First-principles data

Crystal & Symmetry & System & Theory & Remark & ΔEf [eV atom⁻¹] & experiment \\
\hline
Cd1 H2 Sn1 Sr1 & #156 & - & r²SCAN & - & -0.36 & - \\
AgTePS & Cc & - & PET-OMAD-S (machine-learned potential) & - & 0.00 & - \\
Ga2 In1 N8 Sc4 Y1 & #21 & - & PBEsol & doubtful: it includes the strain energy of another functional's geometry & -1.20 & - \\
C4 Ge1 N8 Si1 & #215 & - & WC & - & 0.00 & - \\
Al1 In1 Li2 Te4 & #82 & - & PBEsol & - & -0.62 & - \\
Nb1 S1 Se1 & #160 & nanosheet, 1 layer thick & rev-vdW-DF2 & - & -0.96 & - \\
α-PbO & #129 & - & LDA & doubtful: it includes the strain energy of another functional's geometry & -1.31 & formation enthalpy -217.3 kJ/mol (litharge, 298 K) \\
Ge1 N2 O1 Si1 & #4 & - & LDA & doubtful: it includes the strain energy of another functional's geometry & -1.42 & - \\
Li18Si5Ge3 & P3m1 & - & PBE+D3(BJ) & doubtful: it includes the strain energy of another functional's geometry & -0.34 & - \\
Nb1 S4 Ta1 & #194 & - & PBE+D3(BJ) & - & -1.18 & - \\
Ir2 Mo1 Si2 Ta1 & #26 & - & PBE & doubtful & -0.67 & - \\
SnGeSeTe & Amm2 & - & PET-OMAD-S (machine-learned potential) & - & -0.25 & - \\
RuNiAl2 & P4/mmm & - & LDA & doubtful: it includes the strain energy of another functional's geometry & -0.69 & - \\
Ag1 Au3 I4 In4 N4 & #5 & - & PET-MAD-S 1.6 (machine-learned potential) & - & 0.10 & - \\
Sc3InN4 & Pm-3m & - & PET-OMat-S (machine-learned potential) & - & -1.36 & - \\
TaWS4 & Pmma & sheet, 1 layer & PET-OMAD-S (machine-learned potential) & doubtful: it includes the strain energy of another functional's geometry & -1.01 & - \\